alpha-GaN, point defect Bi_Ga, neutral charge state by DFT-HSE06 -> distance between Bi and its 3 nearest N neighbours 2.23 Å, k_stretch(Bi–N) for the 3 nearest N atoms 9.7 eV/Å², interatomic distance r(Bi–N) to the 4th closest N atom 2.34 Å, bond-stretching force constant k between Bi and its 4th closest N atom 5.6 eV/Å²
wurtzite AlN [P63mc], Bi on Al's site, neutral by DFT-PBEsol -> distance between Bi and its 3 nearest N neighbours 2.21 Å, k_stretch(Bi–N) for the 3 nearest N atoms 10.4 eV/Å², interatomic distance r(Bi–N) to the 4th closest N atom 2.44 Å, bond-stretching force constant k between Bi and its 4th closest N atom 3.4 eV/Å²